Relaxed structures from a DFT study of an adatom of Mn on free-standing monolayer 2H-WSe2

They can include metastable forms and reference structures, such as a clean host or a free molecule. Learned potentials proposed many of the starting structures, and made any amorphous part.

A slab (MnSe72W36, charge +2, net moment 5 μB), relaxed in r2SCAN+rVV10:
109
Lattice="19.7951 0 0 -9.8975 17.143 0 0 0 19" pbc="T T F"
Se 3.303 1.907 7.121
Se 6.598 1.908 7.099
Se 9.898 1.908 7.086
Se 13.198 1.908 7.099
Se 16.493 1.906 7.121
Se -1.654 4.751 7.116
Se 1.655 4.751 7.116
Se 4.952 4.759 7.099
Se 8.25 4.762 7.085
Se 11.547 4.762 7.085
Se 14.844 4.759 7.099
Se -3.3 7.616 7.09
Se 0.001 7.609 7.097
Se 3.302 7.616 7.09
Se 6.602 7.618 7.086
Se 9.898 7.618 7.085
Se 13.195 7.617 7.086
Se -4.951 10.476 7.09
Se -1.651 10.475 7.087
Se 1.652 10.475 7.086
Se 4.953 10.476 7.09
Se 8.252 10.475 7.099
Se 11.544 10.475 7.099
Se -6.609 13.335 7.116
Se -3.307 13.338 7.097
Se 0.001 13.335 7.087
Se 3.309 13.338 7.097
Se 6.61 13.335 7.116
Se 9.898 13.33 7.121
Se -4.955 16.2 7.116
Se -1.651 16.194 7.09
Se 1.652 16.194 7.09
Se 4.956 16.2 7.116
Se 0.001 1.898 7.173
Se -8.253 16.194 7.173
Se 8.254 16.194 7.173
W 0.001 0 8.837
W 3.324 0.022 8.806
W 6.609 0.005 8.768
W 9.898 0.004 8.754
W 13.187 0.005 8.768
W 16.472 0.022 8.806
W 1.682 2.867 8.806
W 4.96 2.863 8.779
W 8.253 2.862 8.757
W 11.543 2.862 8.757
W 14.836 2.863 8.779
W 18.114 2.867 8.806
W 0.001 5.711 8.777
W 3.309 5.721 8.768
W 6.605 5.716 8.757
W 9.898 5.714 8.752
W 13.191 5.716 8.757
W 16.487 5.721 8.768
W -1.651 8.571 8.756
W 1.653 8.571 8.756
W 4.953 8.569 8.754
W 8.25 8.565 8.757
W 11.546 8.565 8.757
W 14.844 8.569 8.754
W -3.3 11.427 8.756
W 0.001 11.428 8.751
W 3.301 11.427 8.756
W 6.598 11.417 8.768
W 9.898 11.417 8.779
W 13.198 11.417 8.768
W -4.951 14.287 8.777
W -1.648 14.288 8.756
W 1.649 14.288 8.756
W 4.952 14.287 8.777
W 8.256 14.253 8.806
W 11.541 14.253 8.806
Se 6.621 1.91 10.434
Se 9.898 1.907 10.423
Se 13.175 1.91 10.434
Se -1.667 4.799 10.448
Se 1.668 4.799 10.448
Se 4.965 4.778 10.434
Se 8.254 4.765 10.423
Se 11.542 4.765 10.423
Se 14.831 4.778 10.434
Se -3.303 7.631 10.426
Se 0.001 7.63 10.427
Se 3.305 7.631 10.426
Se 6.601 7.618 10.423
Se 9.898 7.612 10.423
Se 13.195 7.618 10.423
Se -4.94 10.466 10.426
Se -1.647 10.477 10.42
Se 1.648 10.477 10.42
Se 4.942 10.466 10.426
Se 8.243 10.454 10.434
Se 11.554 10.454 10.434
Se -6.574 13.299 10.448
Se -3.289 13.328 10.427
Se 0.001 13.331 10.42
Se 3.29 13.328 10.427
Se 6.576 13.299 10.448
Se -4.907 16.187 10.448
Se -1.637 16.189 10.426
Se 1.638 16.189 10.426
Se 4.908 16.187 10.448
Se 3.337 1.926 10.469
Se 16.459 1.926 10.469
Se 0.001 1.997 10.477
Se 9.898 13.291 10.469
Se -8.167 16.144 10.477
Se 8.168 16.144 10.477
Mn 0 0 11.915

A slab (MnSe72W36, charge +2, net moment 5 μB), relaxed in r2SCAN+rVV10:
109
Lattice="19.7951 0 0 -9.8975 17.143 0 0 0 19" pbc="T T F"
Se 0.001 1.886 7.112
Se 3.304 1.901 7.088
Se 6.599 1.904 7.064
Se 9.898 1.905 7.054
Se 13.197 1.904 7.064
Se 16.492 1.901 7.088
Se -1.649 4.75 7.078
Se 1.65 4.75 7.078
Se 4.95 4.76 7.062
Se 8.249 4.761 7.054
Se 11.547 4.761 7.054
Se 14.846 4.761 7.062
Se -3.301 7.618 7.063
Se 0.001 7.614 7.064
Se 3.302 7.618 7.063
Se 6.6 7.618 7.062
Se 9.898 7.619 7.064
Se 13.196 7.619 7.062
Se -4.959 10.482 7.078
Se -1.653 10.478 7.064
Se 1.654 10.478 7.064
Se 4.96 10.482 7.078
Se 8.253 10.474 7.088
Se 11.543 10.474 7.088
Se -6.614 13.342 7.112
Se -3.309 13.339 7.078
Se 0 13.335 7.063
Se 3.31 13.339 7.078
Se 6.615 13.342 7.112
Se -4.949 16.195 7.088
Se -1.65 16.192 7.062
Se 1.651 16.191 7.062
Se 4.95 16.195 7.088
Se 9.898 13.331 7.151
Se -8.246 16.191 7.151
Se 8.246 16.191 7.15
W 6.611 0.005 8.74
W 9.898 0.004 8.725
W 13.185 0.005 8.74
W 4.96 2.865 8.74
W 8.252 2.859 8.724
W 11.544 2.859 8.723
W 14.836 2.865 8.74
W 0.001 5.714 8.737
W 3.304 5.714 8.733
W 6.603 5.712 8.726
W 9.898 5.709 8.724
W 13.193 5.712 8.725
W 16.492 5.714 8.733
W -1.65 8.571 8.728
W 1.651 8.571 8.728
W 4.952 8.567 8.733
W 8.247 8.558 8.74
W 11.549 8.558 8.74
W 14.845 8.567 8.733
W -3.299 11.429 8.737
W 0.001 11.429 8.728
W 3.3 11.428 8.737
W -1.647 14.29 8.733
W 1.648 14.289 8.733
W 0 0.016 8.808
W 3.34 0.023 8.774
W 16.456 0.023 8.774
W 1.656 2.855 8.762
W 18.141 2.855 8.762
W 6.603 11.424 8.763
W 9.898 11.382 8.774
W 13.193 11.424 8.763
W -8.234 14.277 8.808
W -4.947 14.291 8.763
W 4.948 14.291 8.762
W 8.234 14.278 8.808
Se 0.001 1.944 10.445
Se 3.329 1.941 10.426
Se 6.616 1.914 10.401
Se 9.898 1.908 10.391
Se 13.18 1.914 10.401
Se 16.467 1.941 10.426
Se -1.655 4.778 10.408
Se 1.656 4.778 10.408
Se 4.959 4.773 10.4
Se 8.252 4.76 10.392
Se 11.544 4.759 10.392
Se 14.837 4.773 10.4
Se -3.297 7.619 10.397
Se 0.001 7.624 10.397
Se 3.298 7.619 10.397
Se 6.594 7.605 10.4
Se 9.898 7.599 10.401
Se 13.202 7.605 10.4
Se 8.231 10.432 10.426
Se 11.565 10.433 10.427
Se -4.937 10.463 10.408
Se -1.645 10.473 10.397
Se 1.646 10.473 10.397
Se 4.938 10.462 10.409
Se -6.564 13.313 10.446
Se -3.281 13.33 10.409
Se 0 13.331 10.397
Se 3.282 13.33 10.408
Se 6.565 13.313 10.445
Se -4.902 16.197 10.426
Se -1.635 16.193 10.4
Se 1.636 16.193 10.4
Se 4.903 16.197 10.426
Se 9.897 13.265 10.461
Se -8.189 16.225 10.461
Se 8.19 16.224 10.461
Mn 9.898 15.238 11.946

A slab (MnSe72W36, net moment 5 μB), relaxed in r2SCAN+rVV10:
109
Lattice="19.7951 0 0 -9.8975 17.143 0 0 0 19" pbc="T T F"
Se -0.008 1.9 6.801
Se 3.299 1.907 6.782
Se 6.599 1.903 6.778
Se 9.898 1.903 6.778
Se 13.197 1.907 6.782
Se 16.504 1.9 6.802
Se -1.649 4.753 6.797
Se 1.652 4.76 6.782
Se 4.949 4.762 6.778
Se 8.248 4.762 6.775
Se 11.547 4.762 6.778
Se 14.845 4.76 6.782
Se -3.297 7.613 6.787
Se -0.001 7.613 6.787
Se 3.299 7.62 6.778
Se 6.599 7.619 6.775
Se 9.898 7.619 6.775
Se 13.198 7.62 6.778
Se -4.948 10.476 6.782
Se -1.649 10.475 6.783
Se 1.65 10.476 6.782
Se 4.948 10.476 6.778
Se 8.248 10.476 6.778
Se 11.549 10.476 6.778
Se -6.602 13.338 6.787
Se -3.299 13.334 6.783
Se 0.001 13.333 6.783
Se 3.304 13.337 6.787
Se 6.601 13.332 6.782
Se 9.896 13.332 6.782
Se -8.255 16.195 6.797
Se -4.954 16.192 6.787
Se -1.649 16.19 6.782
Se 1.656 16.192 6.787
Se 4.957 16.195 6.797
Se 8.248 16.199 6.803
W 6.599 0.001 8.446
W 9.897 0.001 8.446
W 1.658 2.861 8.442
W 4.953 2.858 8.444
W 8.248 2.859 8.442
W 11.544 2.858 8.445
W 14.839 2.861 8.443
W 3.302 5.717 8.444
W 6.601 5.715 8.441
W 9.896 5.715 8.441
W 13.194 5.717 8.444
W -4.95 8.571 8.446
W -1.649 8.572 8.45
W 1.651 8.571 8.446
W 4.951 8.57 8.442
W 8.248 8.569 8.441
W 11.546 8.57 8.442
W -6.599 11.427 8.446
W -3.299 11.428 8.448
W 0 11.428 8.448
W 3.3 11.427 8.446
W 6.597 11.424 8.445
W 9.899 11.424 8.445
W -4.948 14.285 8.45
W -1.649 14.285 8.448
W 1.649 14.285 8.45
W 8.248 14.276 8.443
W -0.001 0.002 8.477
W 3.298 0.008 8.454
W 13.199 0.008 8.455
W 16.498 0.001 8.477
W -1.649 2.854 8.477
W 0.007 5.708 8.454
W 16.49 5.708 8.454
W 4.957 14.283 8.455
W 11.54 14.283 8.455
Se 3.307 1.913 10.117
Se 6.602 1.906 10.11
Se 9.895 1.906 10.11
Se 13.189 1.913 10.117
Se -1.649 4.775 10.128
Se 1.661 4.764 10.117
Se 4.954 4.764 10.107
Se 8.248 4.764 10.107
Se 11.543 4.764 10.107
Se 14.836 4.764 10.117
Se -3.301 7.62 10.113
Se 0.003 7.62 10.113
Se 3.303 7.62 10.11
Se 6.601 7.618 10.107
Se 9.896 7.618 10.107
Se 13.194 7.62 10.11
Se -4.949 10.475 10.111
Se -1.649 10.478 10.114
Se 1.651 10.475 10.111
Se 4.949 10.472 10.11
Se 8.248 10.471 10.107
Se 11.547 10.472 10.11
Se -6.598 13.33 10.113
Se -3.297 13.332 10.114
Se -0.001 13.332 10.114
Se 3.3 13.33 10.113
Se 6.602 13.322 10.118
Se 9.895 13.322 10.118
Se -8.236 16.184 10.128
Se -4.946 16.192 10.113
Se -1.649 16.191 10.111
Se 1.648 16.192 10.113
Se 4.937 16.184 10.128
Se -0.005 1.902 10.153
Se 16.501 1.902 10.152
Se 8.248 16.195 10.15
Mn 18.145 0.947 12.225

A slab (MnSe72W36, charge +1, net moment 6 μB), relaxed in r2SCAN+rVV10:
109
Lattice="19.7951 0 0 -9.8975 17.143 0 0 0 19" pbc="T T F"
Se 3.302 1.905 6.925
Se 6.599 1.906 6.911
Se 9.899 1.906 6.905
Se 13.199 1.907 6.912
Se 16.496 1.906 6.926
Se -1.652 4.753 6.923
Se 1.652 4.752 6.923
Se 4.95 4.76 6.912
Se 8.249 4.762 6.903
Se 11.548 4.762 6.904
Se 14.846 4.761 6.912
Se -3.3 7.617 6.907
Se 0 7.611 6.912
Se 3.3 7.616 6.907
Se 6.599 7.618 6.904
Se 9.898 7.618 6.903
Se 13.196 7.619 6.905
Se -4.951 10.477 6.908
Se -1.651 10.476 6.906
Se 1.651 10.476 6.906
Se 4.951 10.477 6.907
Se 8.25 10.476 6.912
Se 11.545 10.476 6.912
Se -6.607 13.336 6.923
Se -3.305 13.338 6.912
Se 0.001 13.335 6.906
Se 3.306 13.338 6.912
Se 6.607 13.336 6.923
Se 9.898 13.331 6.926
Se -4.954 16.197 6.923
Se -1.65 16.193 6.907
Se 1.652 16.193 6.908
Se 4.957 16.197 6.924
Se 0.001 1.895 6.96
Se -8.256 16.194 6.96
Se 8.257 16.195 6.961
W 0.001 -0.001 8.633
W 3.313 0.017 8.602
W 6.605 0.003 8.579
W 9.899 0.002 8.572
W 13.193 0.003 8.58
W 16.484 0.017 8.602
W 1.672 2.86 8.601
W 4.956 2.86 8.585
W 8.252 2.86 8.572
W 11.546 2.86 8.572
W 14.841 2.861 8.586
W 18.125 2.861 8.602
W 0 5.71 8.585
W 3.305 5.717 8.579
W 6.602 5.715 8.572
W 9.898 5.714 8.569
W 13.194 5.716 8.572
W 16.491 5.718 8.58
W -4.95 8.571 8.572
W -1.651 8.571 8.573
W 1.651 8.571 8.573
W 4.95 8.57 8.571
W 8.249 8.567 8.572
W 11.546 8.568 8.572
W -3.3 11.429 8.573
W 0 11.429 8.57
W 3.3 11.428 8.573
W 6.598 11.422 8.58
W 9.897 11.42 8.585
W 13.196 11.423 8.58
W -4.952 14.288 8.585
W -1.649 14.288 8.573
W 1.65 14.288 8.573
W 4.953 14.288 8.586
W 8.256 14.265 8.602
W 11.54 14.265 8.602
Se 6.612 1.909 10.245
Se 9.899 1.906 10.238
Se 13.185 1.909 10.245
Se 4.959 4.77 10.244
Se 8.252 4.764 10.237
Se 11.544 4.764 10.238
Se 14.837 4.771 10.245
Se -3.302 7.625 10.24
Se 0 7.624 10.241
Se 3.302 7.624 10.24
Se 6.599 7.618 10.238
Se 9.897 7.615 10.238
Se 13.196 7.619 10.238
Se -4.945 10.471 10.24
Se -1.648 10.477 10.237
Se 1.649 10.477 10.237
Se 4.945 10.471 10.24
Se 8.245 10.463 10.245
Se 11.55 10.463 10.245
Se -3.294 13.332 10.241
Se 0.001 13.333 10.237
Se 3.295 13.331 10.241
Se -1.642 16.19 10.24
Se 1.644 16.19 10.241
Se 3.325 1.919 10.27
Se 16.472 1.92 10.27
Se 0.001 1.956 10.276
Se -1.66 4.78 10.254
Se 1.66 4.78 10.254
Se -6.587 13.315 10.254
Se 6.588 13.314 10.254
Se 9.898 13.304 10.27
Se -8.203 16.164 10.275
Se -4.927 16.19 10.254
Se 4.929 16.19 10.254
Se 8.204 16.164 10.276
Mn 0.002 -0.002 12.097

A slab (MnSe72W36, charge +1, net moment 6 μB), relaxed in r2SCAN+rVV10:
109
Lattice="19.7951 0 0 -9.8975 17.143 0 0 0 19" pbc="T T F"
Se 0.001 1.896 6.882
Se 3.303 1.904 6.87
Se 6.6 1.905 6.86
Se 9.899 1.905 6.855
Se 13.198 1.905 6.86
Se 16.494 1.904 6.87
Se -1.649 4.756 6.867
Se 1.65 4.756 6.867
Se 4.95 4.762 6.859
Se 8.249 4.761 6.855
Se 11.548 4.762 6.855
Se 14.846 4.762 6.86
Se -3.3 7.619 6.86
Se 0 7.617 6.861
Se 3.3 7.619 6.86
Se 6.599 7.618 6.859
Se 9.898 7.619 6.86
Se 13.197 7.619 6.859
Se -4.954 10.479 6.868
Se -1.651 10.478 6.861
Se 1.652 10.478 6.861
Se 4.954 10.479 6.868
Se 8.25 10.474 6.869
Se 11.545 10.474 6.87
Se -6.605 13.338 6.883
Se -3.303 13.337 6.867
Se 0.001 13.335 6.861
Se 3.305 13.337 6.868
Se 6.606 13.338 6.882
Se 9.898 13.332 6.901
Se -8.247 16.191 6.9
Se -4.948 16.193 6.87
Se -1.649 16.191 6.86
Se 1.651 16.191 6.86
Se 4.949 16.193 6.871
Se 8.248 16.191 6.901
W 3.32 0.012 8.543
W 6.605 0.003 8.53
W 9.898 0.002 8.524
W 13.192 0.003 8.531
W 16.476 0.012 8.543
W 1.654 2.855 8.541
W 4.955 2.861 8.53
W 8.251 2.858 8.522
W 11.546 2.858 8.523
W 14.842 2.861 8.53
W 18.142 2.855 8.541
W -3.301 5.715 8.527
W 0 5.713 8.53
W 3.302 5.714 8.527
W 6.601 5.713 8.523
W 9.898 5.712 8.522
W 13.195 5.713 8.523
W -4.949 8.57 8.527
W -1.65 8.571 8.526
W 1.65 8.571 8.525
W 4.951 8.569 8.527
W 8.247 8.565 8.53
W 11.548 8.565 8.53
W -3.3 11.43 8.53
W 0 11.429 8.526
W 3.3 11.429 8.53
W 6.603 11.426 8.541
W 9.898 11.404 8.542
W 13.193 11.426 8.541
W -4.948 14.29 8.541
W -1.648 14.288 8.528
W 1.649 14.288 8.528
W 4.949 14.29 8.541
W 0.001 0.009 8.562
W -8.24 14.282 8.562
W 8.241 14.281 8.562
Se 0.001 1.925 10.216
Se 3.315 1.921 10.205
Se 6.607 1.91 10.194
Se 9.899 1.907 10.189
Se 13.19 1.91 10.194
Se 16.482 1.921 10.206
Se -1.652 4.769 10.197
Se 1.653 4.769 10.197
Se 4.954 4.767 10.193
Se 8.251 4.761 10.189
Se 11.546 4.761 10.189
Se 14.842 4.767 10.193
Se -3.298 7.62 10.192
Se 0 7.621 10.192
Se 3.299 7.619 10.192
Se 6.597 7.612 10.193
Se 9.898 7.609 10.193
Se 13.199 7.613 10.193
Se -4.944 10.47 10.197
Se -1.648 10.476 10.192
Se 1.648 10.475 10.192
Se 4.945 10.47 10.197
Se 8.242 10.455 10.206
Se 11.553 10.455 10.206
Se -6.581 13.324 10.216
Se -3.291 13.333 10.197
Se 0 13.333 10.192
Se 3.292 13.333 10.197
Se 6.582 13.323 10.217
Se 9.898 13.308 10.219
Se -8.226 16.204 10.22
Se -4.927 16.196 10.205
Se -1.643 16.193 10.193
Se 1.644 16.193 10.194
Se 4.929 16.195 10.206
Se 8.227 16.204 10.221
Mn 9.899 15.227 12.145

A slab (MnSe72W36, charge +1, net moment 6 μB), relaxed in HSE06:
109
Lattice="19.7233 0 0 -9.8616 17.0809 0 0 0 19" pbc="T T F"
Se 0.001 1.889 6.91
Se 3.29 1.898 6.878
Se 6.575 1.899 6.866
Se 9.863 1.898 6.86
Se 13.15 1.899 6.867
Se 16.435 1.899 6.878
Se -1.646 4.737 6.876
Se 1.646 4.737 6.877
Se 4.933 4.743 6.866
Se 8.219 4.744 6.859
Se 11.505 4.745 6.859
Se 14.791 4.744 6.866
Se -3.288 7.59 6.863
Se 0 7.585 6.867
Se 3.288 7.589 6.863
Se 6.575 7.59 6.86
Se 9.861 7.59 6.859
Se 13.148 7.591 6.86
Se -4.933 10.438 6.863
Se -1.645 10.438 6.862
Se 1.644 10.438 6.862
Se 4.932 10.438 6.863
Se 8.219 10.436 6.866
Se 11.503 10.437 6.866
Se -6.581 13.285 6.876
Se -3.292 13.288 6.867
Se 0.001 13.286 6.862
Se 3.293 13.288 6.867
Se 6.582 13.285 6.877
Se 9.862 13.281 6.878
Se -8.224 16.134 6.91
Se -4.936 16.137 6.877
Se -1.644 16.133 6.863
Se 1.646 16.133 6.863
Se 4.937 16.137 6.877
Se 8.225 16.135 6.91
W 6.58 0.002 8.531
W 9.862 0.001 8.524
W 13.145 0.003 8.531
W 4.938 2.85 8.535
W 8.221 2.848 8.524
W 11.504 2.849 8.524
W 14.787 2.851 8.536
W 18.061 2.851 8.55
W 0 5.69 8.536
W 3.292 5.696 8.53
W 6.578 5.694 8.524
W 9.862 5.693 8.521
W 13.146 5.695 8.524
W 16.431 5.697 8.53
W -1.645 8.54 8.525
W 1.644 8.539 8.525
W 4.932 8.539 8.524
W 8.219 8.536 8.524
W 11.504 8.537 8.524
W 14.791 8.54 8.524
W -3.288 11.387 8.525
W 0 11.387 8.523
W 3.288 11.386 8.525
W 6.574 11.381 8.531
W 9.861 11.378 8.535
W 13.148 11.381 8.531
W -4.934 14.235 8.536
W -1.643 14.235 8.525
W 1.644 14.235 8.525
W 4.934 14.235 8.536
W 8.225 14.214 8.55
W 0 -0.001 8.577
W 3.3 0.015 8.55
W 16.424 0.015 8.551
W 1.664 2.85 8.55
W 11.499 14.214 8.55
Se 0.001 1.942 10.215
Se 3.312 1.912 10.214
Se 6.587 1.901 10.192
Se 9.863 1.899 10.187
Se 13.138 1.902 10.193
Se 16.413 1.912 10.214
Se 8.222 4.746 10.186
Se 11.502 4.746 10.186
Se -1.653 4.762 10.2
Se 1.654 4.761 10.2
Se 4.94 4.753 10.192
Se 14.783 4.754 10.193
Se -3.29 7.597 10.189
Se 0 7.596 10.189
Se 3.29 7.596 10.189
Se 6.576 7.59 10.186
Se 9.861 7.587 10.186
Se 13.147 7.591 10.186
Se -4.928 10.433 10.189
Se -1.643 10.439 10.186
Se 1.643 10.438 10.186
Se 4.927 10.433 10.189
Se 8.215 10.425 10.193
Se 11.507 10.425 10.193
Se -6.564 13.266 10.201
Se -3.283 13.283 10.19
Se 0 13.284 10.186
Se 3.283 13.282 10.19
Se 6.565 13.267 10.2
Se 9.862 13.256 10.214
Se -8.179 16.108 10.215
Se -4.911 16.131 10.2
Se -1.637 16.131 10.189
Se 1.639 16.131 10.189
Se 4.912 16.131 10.2
Se 8.18 16.108 10.216
Mn 0.002 0.001 12.141

A slab (MnSe72W36, charge +1, net moment 6 μB), relaxed in HSE06:
109
Lattice="19.7233 0 0 -9.8616 17.0809 0 0 0 19" pbc="T T F"
Se 0.001 1.891 6.828
Se 3.291 1.897 6.819
Se 6.576 1.898 6.811
Se 9.862 1.898 6.808
Se 13.149 1.898 6.812
Se 16.433 1.897 6.82
Se -1.644 4.74 6.816
Se 1.644 4.74 6.816
Se 4.932 4.744 6.81
Se 8.219 4.744 6.807
Se 11.505 4.744 6.808
Se 14.792 4.745 6.811
Se -3.288 7.591 6.811
Se 0 7.589 6.811
Se 3.288 7.591 6.811
Se 6.575 7.59 6.81
Se 9.861 7.59 6.811
Se 13.148 7.591 6.811
Se -4.935 10.44 6.817
Se -1.646 10.439 6.811
Se 1.645 10.439 6.811
Se 4.934 10.439 6.816
Se 8.22 10.434 6.819
Se 11.502 10.435 6.82
Se -6.579 13.287 6.828
Se -3.291 13.288 6.816
Se 0 13.286 6.811
Se 3.291 13.288 6.816
Se 6.579 13.287 6.828
Se 9.862 13.282 6.844
Se -8.216 16.133 6.844
Se -4.93 16.135 6.82
Se -1.643 16.133 6.811
Se 1.644 16.133 6.811
Se 4.93 16.135 6.82
Se 8.216 16.132 6.844
W 0 0.008 8.501
W 3.305 0.011 8.488
W 6.58 0.002 8.477
W 9.862 0.002 8.472
W 13.144 0.002 8.477
W 16.419 0.01 8.488
W 1.648 2.845 8.485
W 8.221 2.847 8.471
W 11.504 2.847 8.471
W 18.077 2.845 8.485
W 4.936 2.85 8.477
W 14.788 2.85 8.477
W -3.289 5.694 8.474
W 0 5.692 8.476
W 3.29 5.693 8.474
W 6.577 5.692 8.472
W 9.862 5.691 8.471
W 13.147 5.693 8.472
W -4.932 8.538 8.474
W -1.644 8.54 8.472
W 1.644 8.54 8.472
W 4.932 8.538 8.474
W 8.217 8.533 8.477
W 11.505 8.534 8.477
W -3.288 11.388 8.476
W 0 11.388 8.472
W 3.288 11.387 8.476
W 6.577 11.384 8.485
W 9.861 11.365 8.488
W 13.145 11.384 8.485
W -8.21 14.229 8.501
W -4.93 14.237 8.485
W -1.642 14.236 8.474
W 1.642 14.235 8.474
W 4.93 14.237 8.485
W 8.21 14.229 8.501
Se 3.301 1.913 10.147
Se 6.582 1.902 10.138
Se 9.862 1.899 10.134
Se 13.142 1.902 10.138
Se 16.424 1.913 10.147
Se 4.935 4.749 10.137
Se 8.22 4.743 10.134
Se 11.504 4.744 10.134
Se 14.789 4.75 10.137
Se -1.646 4.751 10.139
Se 1.646 4.751 10.139
Se -3.287 7.592 10.136
Se 0 7.593 10.135
Se 3.286 7.591 10.135
Se 6.572 7.585 10.137
Se 9.861 7.582 10.138
Se 13.151 7.586 10.137
Se -4.927 10.433 10.139
Se -1.642 10.437 10.135
Se 1.642 10.437 10.135
Se 4.926 10.432 10.139
Se 8.211 10.418 10.147
Se 11.511 10.419 10.147
Se -3.28 13.284 10.139
Se 0 13.284 10.136
Se 3.28 13.284 10.139
Se -4.911 16.136 10.147
Se -1.637 16.133 10.137
Se 1.638 16.133 10.137
Se 4.912 16.135 10.147
Se 0.001 1.915 10.154
Se -6.558 13.275 10.154
Se 6.559 13.275 10.154
Se 9.861 13.266 10.154
Se -8.202 16.141 10.154
Se 8.203 16.14 10.154
Mn 9.863 15.181 12.193

A slab (MnSe72W36, net moment 5 μB), relaxed in HSE06:
109
Lattice="19.7233 0 0 -9.8616 17.0809 0 0 0 19" pbc="T T F"
Se 9.861 1.897 6.449
Se 8.217 4.744 6.449
Se 11.505 4.744 6.449
Se 6.574 7.591 6.449
Se 9.861 7.591 6.449
Se 13.149 7.591 6.45
Se 0 1.888 6.468
Se 3.285 1.896 6.458
Se 6.573 1.897 6.451
Se 13.149 1.897 6.451
Se 16.437 1.896 6.458
Se -1.644 4.738 6.457
Se 1.643 4.739 6.457
Se 4.93 4.743 6.451
Se 14.793 4.743 6.451
Se -3.287 7.59 6.451
Se 0 7.588 6.453
Se 3.286 7.59 6.451
Se -4.932 10.438 6.451
Se -1.644 10.437 6.451
Se 1.644 10.437 6.451
Se 4.931 10.439 6.451
Se 8.218 10.438 6.451
Se 11.505 10.438 6.451
Se -6.579 13.287 6.457
Se -3.29 13.286 6.453
Se 0 13.285 6.451
Se 3.289 13.286 6.453
Se 6.579 13.287 6.457
Se 9.861 13.286 6.458
Se -8.227 16.136 6.468
Se -4.936 16.134 6.457
Se -1.645 16.131 6.451
Se 1.644 16.132 6.451
Se 4.935 16.134 6.457
Se 8.226 16.136 6.468
W 0 -0.001 8.144
W 3.287 0.003 8.122
W 6.575 0 8.114
W 9.861 -0.001 8.112
W 13.148 0 8.114
W 16.436 0.003 8.122
W 1.646 2.844 8.122
W 4.933 2.848 8.114
W 8.218 2.846 8.111
W 11.504 2.846 8.111
W 14.789 2.848 8.114
W 18.076 2.844 8.122
W -3.289 5.693 8.114
W 0 5.691 8.117
W 3.288 5.693 8.114
W 6.575 5.693 8.111
W 9.861 5.693 8.11
W 13.148 5.693 8.111
W -4.931 8.54 8.112
W -1.644 8.539 8.113
W 1.643 8.539 8.113
W 4.93 8.54 8.112
W 8.218 8.539 8.111
W 11.505 8.539 8.111
W -6.575 11.385 8.114
W -3.288 11.387 8.113
W 0 11.387 8.112
W 3.287 11.387 8.112
W 6.575 11.385 8.114
W 9.861 11.383 8.114
W -4.933 14.234 8.117
W -1.644 14.234 8.112
W 1.644 14.234 8.112
W 4.932 14.234 8.116
W 8.221 14.232 8.122
W 11.502 14.232 8.122
Se 0 1.907 9.797
Se 3.295 1.902 9.784
Se 6.577 1.899 9.775
Se 9.861 1.898 9.773
Se 13.145 1.899 9.775
Se 16.427 1.902 9.784
Se -1.646 4.747 9.779
Se 1.646 4.748 9.779
Se 4.933 4.746 9.775
Se 8.219 4.744 9.772
Se 11.504 4.744 9.772
Se 14.789 4.746 9.775
Se -3.288 7.592 9.774
Se 0 7.592 9.775
Se 3.288 7.592 9.774
Se 6.574 7.59 9.773
Se 9.861 7.59 9.772
Se 13.148 7.59 9.773
Se -4.931 10.437 9.774
Se -1.644 10.438 9.773
Se 1.643 10.438 9.773
Se 4.93 10.437 9.774
Se 8.217 10.434 9.775
Se 11.505 10.434 9.775
Se -6.573 13.281 9.779
Se -3.287 13.284 9.775
Se 0 13.284 9.773
Se 3.286 13.284 9.775
Se 6.572 13.281 9.779
Se 9.861 13.275 9.784
Se -8.21 16.126 9.796
Se -4.927 16.132 9.779
Se -1.643 16.131 9.774
Se 1.642 16.131 9.774
Se 4.926 16.131 9.779
Se 8.209 16.126 9.796
Mn 0 0 12.551
